| compound | symmetry | case | method | result |
|---|---|---|---|---|
| Ti2MoC3 (001) surface | Pnma | slab thickness = 13.7 Å | r2SCAN | work function Φ 4.12 eV |
| NbReS2Te2 | Imm2 | - | r2SCAN+SOC | DOS near EF (about ±0.4 eV) 0.485 states/eV per atom |